Calculated properties

r²SCAN+rVV10 predicts that MeOH adsorbed on fluorinated β-Ga2O3(010), with 2.9 terminal F and 8.7 bridging F per nm² (non-dissociative adsorption, θ = 0.73 nm⁻²) (remark: not checked against measurements; the surface is metastable, as it has a lower form) has an E_ads (negative for stable adsorption) of -1.85 eV.
r²SCAN+rVV10 predicts that phenol adsorbed on α-cristobalite SiO2(101) with 2.4 OSiMe3 and 2.4 OH per nm² (non-dissociative adsorption, θ = 0.61 nm⁻²) (remark: not checked against measurements; distant slab atoms move, so it may depend on the cell's size; one of several forms of this termination) has an E_ads (negative for stable adsorption) of -0.92 eV.
ωB97M-V//r²SCAN+rVV10 gives SiMe3(NMe2) adsorbed on bare α-Al2O3(0001) (coverage 0.73 per nm², intact) (remark: not checked against measurements) an E_ads (negative for stable adsorption) of -2.45 eV.
r²SCAN+rVV10 gives acetylacetone (enol) adsorbed on bare Si(100), with buckled dimers (p(2×2)) (coverage 0.85 per nm², intact) (remark: this method missed its lab check; at best metastable, as a reacted form is lower in r2SCAN+rVV10) an E_ads (negative for stable adsorption) of -2.52 eV.
r²SCAN+rVV10//rev-vdW-DF2 gives cyclo[C(CH3)CH2CH2CH2CH] adsorbed on Ru(0001) (remark: the same calculation in rev-vdW-DF2 missed its lab check) an adsorption energy (negative values indicate binding) of -1.89 eV and a formation energy relative to CH4(g) and H2(g) of 4.05 eV.
r²SCAN+rVV10//rev-vdW-DF2 predicts that MoBr4 adsorbed on Mo(110) with an B precoverage of 23.2 nm⁻² (periodic surface cell of 1.12 square nanometres) (remark: the same calculation in rev-vdW-DF2 missed its lab check on clean surfaces) has an adsorption energy (negative values indicate binding) of -0.69 eV.
r²SCAN+rVV10 predicts that AlMe3 adsorbed on AlN(0001), with three F for every four top Al atoms (non-dissociative adsorption, θ = 1.00 nm⁻²) (remark: not checked against measurements; the slab has an unscreened polarization field; counts from the monomer, though the vapour can be largely dimers; a bond of the surface opens) has an E_ads (negative for stable adsorption) of -3.49 eV.
r²SCAN+rVV10//rev-vdW-DF2 predicts that Mo((CH3)3CN)2(N(CH3)2)2 adsorbed on Mo/N-terminated β-Mo2N(001) (remark: the same calculation in rev-vdW-DF2 missed its lab check) has an adsorption energy (negative values indicate binding) of -6.24 eV and a formation energy taking Mo(s), CH4(g), NH3(g) and H2(g) as the reference states of 5.76 eV.
rev-vdW-DF2//r²SCAN+rVV10 predicts that the CF4/anatase TiO2(101) adsorption system with a bare substrate (non-dissociative adsorption, θ = 0.86 nm⁻²) (remark: not checked against measurements) has an E_ads (negative for stable adsorption) of -0.20 eV.
r²SCAN+rVV10 gives SiMe3(OH) adsorbed on bare NiSi(010), in the setting Pnma, whose b is the shortest axis (coverage 0.89 per nm², intact) (remark: not checked against measurements; the thin slab distorts; the surface is metastable, as it has a lower form) an E_ads (negative for stable adsorption) of -1.35 eV.
RPBE-D3//r²SCAN+rVV10 predicts that HNEtMe adsorbed on fluorinated monoclinic HfO2(-111), with 18.3 F per nm² (non-dissociative adsorption, θ = 0.76 nm⁻²) (remark: not checked against measurements; the surface is metastable, as it has a lower form; a bond of the surface opens) has an E_ads (negative for stable adsorption) of -1.50 eV.
HSE06-D3//r²SCAN+rVV10 predicts that H* on clean Ge(100) (asymmetric-dimer p(2×2) phase) (0.78/nm² coverage) (remark: the same calculation in r2SCAN+rVV10 missed its lab check) has an E_ads (negative for stable adsorption) of -2.64 eV and an E_ad referenced to 0.5 H2 of -0.38 eV.
optB88-vdW//rev-vdW-DF2 predicts that CH3NCH2 adspecies on the Si termination of tetragonal WSi2(112) (remark: the same calculation in rev-vdW-DF2 missed its lab check; the surface itself rearranges) has an adsorption energy (negative values indicate binding) of -1.79 eV and a formation energy taking CH4(g), NH3(g) and H2(g) as reference states of 1.26 eV.
HSE06-D3//r²SCAN+rVV10 predicts that O2 adsorbate on dimerized Si0.5Ge0.5(100), 2×1 reconstruction, every dimer atom carrying exactly one H (non-dissociative adsorption, θ = 0.82 nm⁻²) (remark: not checked against measurements; one random arrangement of the alloy; at best metastable, as a reacted form is lower in r2SCAN+rVV10; a bond of the surface opens) has an E_ads (negative for stable adsorption) of 0.04 eV.
HSE06-D3//r²SCAN+rVV10 gives the ZrCl4 adsorption complex on OH-covered amorphous InGaZnO4, with 6.9 OH groups/nm² (non-dissociative adsorption, θ = 0.86 nm⁻²) (remark: not checked against measurements; one small patch, and a learned potential made the glass; the surface is metastable, as it has a lower form; a bond of the surface opens) an E_ads (negative for stable adsorption) of -3.13 eV.
RPBE-D3//r²SCAN+rVV10 gives EtOH adsorbed on bare bixbyite Y2O3(111) (non-dissociative adsorption, θ = 0.52 nm⁻²) (remark: at best metastable, as a reacted form is lower in r2SCAN+rVV10) an E_ads (negative for stable adsorption) of -1.10 eV.